First-principles data

r²SCAN run on Ti5CrSb2 in I4/mcm finished: orbital-resolved DOS at E_F for Ti 3d (eV⁻¹ per Ti atom) = 0.92, orbital-resolved DOS at E_F for Cr 3d (eV⁻¹ per Cr atom) = 0.48, orbital-resolved DOS at E_F for Sb 5s (eV⁻¹ per Sb atom) = 0.008, orbital-resolved DOS at E_F for Sb 5p (eV⁻¹ per Sb atom) = 0.064
r²SCAN run on Sc6IrSb2 in P-62m finished: orbital-resolved DOS at E_F for Sc 3d (eV⁻¹ per Sc atom) = 0.68, orbital-resolved DOS at E_F for Ir 5d (eV⁻¹ per Ir atom) = 0.24, orbital-resolved DOS at E_F for Sb 5s (eV⁻¹ per Sb atom) = 0.008, orbital-resolved DOS at E_F for Sb 5p (eV⁻¹ per Sb atom) = 0.058
r²SCAN run on CaY2SnN in P4/mmm finished: orbital-resolved DOS at E_F for Ca 3d (eV⁻¹ per Ca atom) = 0.26, orbital-resolved DOS at E_F for Y 4d (eV⁻¹ per Y atom) = 0.74, orbital-resolved DOS at E_F for Sn 5s (eV⁻¹ per Sn atom) = 0.008, orbital-resolved DOS at E_F for Sn 5p (eV⁻¹ per Sn atom) = 0.082, orbital-resolved DOS at E_F for N 2p (eV⁻¹ per N atom) = 0.038
r2SCAN+rVV10 run on Ta2PtSe4S2 in C2/m finished: orbital-resolved DOS at E_F for Pt 5d (eV⁻¹ per Pt atom) = 0.090, orbital-resolved DOS at E_F for Ta 5d (eV⁻¹ per Ta atom) = 0.32, orbital-resolved DOS at E_F for Se 4p (eV⁻¹ per Se atom) = 0.058, orbital-resolved DOS at E_F for S 3p (eV⁻¹ per S atom) = 0.059